Calculations on aqueous [Ni(C6H4O2)(OH)(H2O)3]⁻ (octahedral, triplet, ligand bound by 2 phenolic O; ligand, in any protonation state: catecholate) with ωB97M-V/SMD//B3LYP-D4 with no outer waters yield a lowest Wiberg bond order from Ni to the ligand's phenolic O of 0.22, a highest Wiberg bond order from Ni to the ligand's phenolic O of 0.23, a bond order between nickel and coordinated OH⁻ from Wiberg analysis of 0.22, a smallest WBI between Ni and a coordinated water molecule of 0.10 and a maximum nickel–water bond order (Wiberg) of 0.14.